{"compound": "otherwise H-terminated 4H-SiC(000-1)", "system": "reaction Si2H6(g) → SiH3* + SiH3* (dissociative adsorption) at two neighbouring top atoms (bare C and bare C), A = 0.98 nm² per surface cell", "method": "r2SCAN+rVV10", "product Si–C distance for the shorter of the two bonds formed in the reaction [angstrom]": 1.87, "r(Si-C) of the longer of the two newly formed bonds in the final state [angstrom]": 1.87}
{"compound": "Os2Al3", "space_group": "I4/mmm", "system": "free-standing 0.99 nm diameter [110] nanowire, 25 atoms per repeat, as Al15Os10, 300 K, current along the wire", "method": "PBEsol on rescaled r2SCAN geometries", "remark": "not checked against measurements; partly reconstructed from the ideal cut; functionals differ widely on its moments", "conductance in the ballistic limit (Fermi energy shifted by -0.2 eV) [G₀]": 4.35, "conductance in the ballistic limit (Fermi energy shifted by -0.1 eV) [G₀]": 4.25, "conductance in the ballistic limit (Fermi energy shifted by +0.1 eV) [G₀]": 3.23, "conductance in the ballistic limit (Fermi energy shifted by +0.2 eV) [G₀]": 3.73}
{"compound": "dissociation of adsorbed Si₃H₈ into adsorbed SiH₃SiHSiH₃ and H on F-covered, Si-terminated tetragonal MoSi₂(112) (14.5 F nm⁻²)", "system": "in-plane cell area 1.24 nm²", "method": "harmonic transition-state theory on r2SCAN+rVV10//rev-vdW-DF2", "remark": "the same calculation in rev-vdW-DF2 missed its lab check on clean surfaces' barriers; the surface itself rearranges; the layer rearranges into a lower form than its reference; the layer has a lower arrangement that the search missed; counts from the reactant's rearranged layer; may include a further rebuilding of the surface", "base-10 logarithm of the forward reaction rate constant in s⁻¹ at 200 °C": -1.1, "base-10 logarithm of the forward reaction rate constant in s⁻¹ at 300 °C": 1.2, "base-10 logarithm of the forward reaction rate constant in s⁻¹ at 400 °C": 2.8}
{"compound": "platinum dialuminide", "space_group": "Fm-3m, no. 225", "method": "RPBE on rescaled r2SCAN geometries", "remark": "not checked against measurements", "bulk ballistic conductance per unit area along [011] at 300 K [×10¹⁵ S/m²]": 0.865}
{"compound": "TS2 for Al–N cleavage in Al(OH)F(H₂O)-NHAl(OH)₂(H₂O) (AlN cluster model) by F⁻ in water", "system": "3 further explicit waters, etchant at 1 mol/L, a path on which the metal first binds the new group; at this point: Al-N breaks", "method": "B3LYP-D4/C-PCM", "Al-N bond distance (bond to the leaving group) [angstrom]": 2.919, "imag. freq. (abs. value) [1/cm]": 124}
{"compound": "beta-Si3N4", "space_group": "P63/m", "system": "Hf on Si's site next to O on N's site, charge -3, on the N site with 3 Si at 1.73 to 1.74 Å, atom: Hf with 1 O at 1.99 Å and 3 N at 2.08 to 2.22 Å, part of the defect", "method": "r2SCAN ΔSCF", "remark": "such values missed their lab check, which had only other elements; the frozen core may make Hf's shifts 10 to 20% too large", "Hf 4f core-level shift with respect to Hf_Si in the 0 charge state [eV]": -2.15, "initial-state Hf 4f binding-energy shift with respect to the Hf_Si defect with charge 0 [eV]": -1.99, "final-state relaxation contribution to the Hf 4f BE shift (reference: Hf on the Si sublattice at charge 0) [eV]": -0.16}
{"compound": "cluster of 5 Sb atoms on the 2×1-reconstructed Si(100) surface with one H adsorbed on each dimer atom", "system": "most stable structure located, not reacted with the substrate", "method": "rev-vdW-DF2", "remark": "the same calculation in r2SCAN+rVV10 missed its lab check", "average binding energy per atom of the supported cluster, free-atom reference (positive = bound) [eV]": 2.39}
{"compound": "gaseous Pt(CO)2(NCMe)", "system": "name: (acetonitrile)dicarbonylplatinum", "method": "binary-encounter-Bethe (BEB) theory on Hartree-Fock orbitals with an ωB97M-V threshold", "remark": "not checked against measurements", "peak total electron-impact ionisation cross-section [Å²]": 16.5, "incident electron energy at maximum ionization cross section [eV]": 86}
{"compound": "van der Waals heterobilayer of CdCl₂ on HfSe₂, antiparallel, AbC CbA stacked", "system": "bottom-up stacking notation, uppercase anions, strained into a commensurate 1×1 cell", "method": "rev-vdW-DF2", "remark": "not checked against measurements; sensitive to the choice of valence shells", "total energy minus that of the AbC AcB-stacked structure [meV per unit cell]": 62.52, "interlayer spacing d (between the facing atomic planes) [angstrom]": 3.640}
{"compound": "an O vacancy with added H near the interface of Al2O3 on As-terminated In0.5Ga0.5As(001)", "system": "2.8 Å into the amorphous Al2O3 from interface 1, the upper As-terminated (001) face of In0.5Ga0.5As against Al2O3", "method": "HSE06 hybrid DFT", "remark": "one site in one model", "net magnetic moment (spin only) in charge state 0 [Bohr magnetons]": 1, "nearest-neighbour distance of the H atom (H–Al), q = 0 [angstrom]": 1.712, "net atomic charge on the H atom from IAO population analysis, charge state 0 [e]": -0.24, "Hirshfeld spin on the main spin-bearing atom, Al, q = 0 [Bohr magnetons]": 0.30}
{"compound": "layered hexagonal (held flat) AlN with Sr on 12.5% of the cation sites and Hf on 12.5% of the cation sites", "system": "stress-free, one quasi-random Al36Sr6Hf6N48 cell", "method": "r2SCAN+rVV10", "remark": "not checked against measurements", "relative energy with respect to the wurtzite phase [meV per formula unit]": 205.6}
{"compound": "manganese segregated at the Mo(110)∥N-terminated wz-AlN(000-1) coincidence interface", "system": "substitution at the most compressed Mo site, coverage one solute per 0.84 nm², 6 and 5 surface cells matched, relative rotation 19.5°, AlN strained 1.4% and -0.6%", "method": "r2SCAN meta-GGA", "remark": "not checked against measurements; an idealized interface, with no sites tried inside the AlN", "impurity segregation energy with respect to the substitutional position in bulk Mo (negative = attractive) [eV]": -0.49}